Computed values

Formula, Space group, Functional, Elastic Debye temperature [K]
In₃Ta₅, Cmmm, PBEsol, 277.1
GaAgSc, Imm2, PBEsol, 336.8
AlMgY₂, P4/mmm, PBEsol, 330.3
ScCd2, P6/mmm, LDA, 288.1
MgAg2SnS4, I-4, PBEsol, 221.4
KCsO₂Cl, Cm, PBEsol, 167.8
PtK₂S₂, Cmc2₁, PBEsol, 213.5
Ga₅N₃PAs, Imm2, PET-OMAD-S (machine-learned potential), 438.0
Cs2MgGeTe4, I-42m, PBEsol, 128.6
Ga3AlSb3N, Pmm2, HSE06, 303.3
Na2YBiTe4, P2/m, PBEsol, 186.5
LiAcPH, P4/nmm, PBEsol, 307.8